Within vdW-DF-C09, ordered PbS0.8Se0.2 (space group I4/mmm) (remark: doubtful: it includes the strain energy of another functional's geometry) is found to have a ΔEf of -0.69 eV/atom.

Within GGA-PBE, the (100) surface of Al5PAs4 (space group I-4) (17.8 Å film) is found to have a CBM depth below vacuum of 4.38 eV.

The (11-20) facet of 1H-CaAlSi (space group P-6m2) (10.5 Å thin film) was studied in r²SCAN, where its average DOS within approximately ±0.2 eV of the Fermi level equals 0.405 states/eV per atom.

Within rev-vdW-DF2, tungsten on the titanium site (W_Ti) in Zr3Ti2Si3 (space group P63/mcm) (1/8 substitution) is found to have an average DOS within approximately ±0.4 eV of the Fermi level of 0.583 states/eV per atom.